{"compound": "H6FeO3F3", "space_group": "#160", "method": "PBEsol", "remark": "not the ground state; doubtful", "volume [Å3/atom]": 9.6}
{"compound": "ZnCo3Ca2", "space_group": "#166", "method": "PBEsol", "density of states N(E) averaged over approximately EF ± 0.2 eV [states/eV per atom]": 0.757, "spin polarisation of the electronic states near the Fermi level [%]": -48.54, "largest local magnetic moment (spin contribution) [Bohr magnetons]": 1.221}
{"compound": "BaAl2O4", "space_group": "P6322", "system": "+1.2% uniaxial strain along [0001]", "method": "PBEsol", "E(ε) − E(0) [meV atom⁻¹]": 1.171, "uniaxial stress (tension positive) [GPa]": 2.284}
{"compound": "Ge4Si7C", "space_group": "Pm", "method": "PET-OMAD-S (machine-learned potential)", "θD^el [K]": 461.2}
{"compound": "Al4RhIr2", "space_group": "#166", "method": "PBEsol", "bulk modulus K [GPa]": 189}
{"compound": "Nb3TeI7", "space_group": "#156", "method": "r2SCAN+D3(BJ)", "volume [Å3/atom]": 32.1}
{"compound": "Y5P4Sb", "space_group": "R-3m", "system": "-4.5% biaxial strain in the (10-10) plane, other dimensions held", "method": "v2-sregTM", "density of states N(E) averaged over approximately EF ± 0.2 eV [states/eV per atom]": 0.157}
{"compound": "PbSn2Mg2Te5", "space_group": "I4mm", "method": "TPSS", "calculated band gap Eg [eV]": 0.54}
{"compound": "Al5ZrC4", "space_group": "#156", "method": "PBEsol", "density of states N(E) averaged over approximately EF ± 0.2 eV [states/eV per atom]": 0.317}
{"compound": "Ta2LiNaS4", "space_group": "#164", "method": "PBEsol", "volume [Å3/atom]": 16.4}
{"compound": "Al5Ni2La", "space_group": "#71", "method": "MACE-MPA-0 (machine-learned potential)", "volume [Å3/atom]": 17.2}
{"compound": "Ba2P2O5", "space_group": "#123", "method": "PET-OMat-S (machine-learned potential)", "volume [Å3/atom]": 14.3}
{"compound": "Ag6Au2Mn", "space_group": "#2", "system": "-2% uniaxial strain along [100]", "method": "PBEsol+DMFT", "largest local d moment surviving at long times in the paramagnet [Bohr magnetons]": 3.818, "maximum equal-time d-shell moment [Bohr magnetons]": 3.894}
{"compound": "Ag2SnGeSi2P6", "space_group": "P1", "system": "P1 order with 43% unlike pairs", "method": "HSE06", "calculated band gap Eg [eV]": 0.45}
{"compound": "Ti2Zr3Si3", "space_group": "#63", "system": "-1% biaxial strain in the (100) plane", "method": "PBEsol", "calculated band gap Eg [eV]": 0.00}
{"compound": "Cr2IrSbO8", "space_group": "#65", "system": "+1.5% uniaxial strain along [001]", "method": "MGGAC", "remark": "doubtful", "magnetization M [μB/atom]": 0.33}
{"compound": "ZnAu2Ti", "space_group": "#123", "method": "WC", "remark": "doubtful: it includes the strain energy of another functional's geometry", "E_form [eV atom⁻¹]": -0.37}
{"compound": "AlTa2C MAX phase", "method": "r²SCAN", "volume [Å3/atom]": 14.3}
{"compound": "FeRuCe", "space_group": "#74", "method": "PET-OMat-S (machine-learned potential)", "volume [Å3/atom]": 17.0}
{"compound": "VFeCoNi", "space_group": "Pmmm", "system": "at 3 GPa", "method": "PBEsol", "remark": "doubtful", "volume [Å3/atom]": 10.6}
{"compound": "BiCoCa2O6", "space_group": "#12", "method": "MS-B86bl", "calculated band gap Eg [eV]": 0.62}
{"compound": "6H-SiC", "system": "started as P63mc (form 2)", "method": "LDA", "remark": "doubtful: it includes the strain energy of another functional's geometry", "relative energy vs. the R3m polymorph [meV atom⁻¹]": -0.85}
{"compound": "Ni2GeSi", "space_group": "#129", "system": "-3% biaxial strain in the (001) plane", "method": "LDA", "calculated band gap Eg [eV]": 0.00}
{"compound": "NiMoF6", "space_group": "R-3", "method": "evGW@r2SCAN", "calculated Eg (direct) [eV]": 4.514}